Within r²SCAN, ZrTe2O8 in C2/c is found to have a bulk modulus of 91 GPa.
Ba5Pt2In in I4/mcm was studied in r²SCAN, where its bulk modulus equals 27 GPa.
Zr8YN9 in I4/mmm, #139 was studied in r²SCAN, where its bulk modulus equals 251 GPa.
Al2MgGeAs4 in I-42m, #121 was studied in r2SCAN+rVV10, where its bulk modulus equals 69 GPa.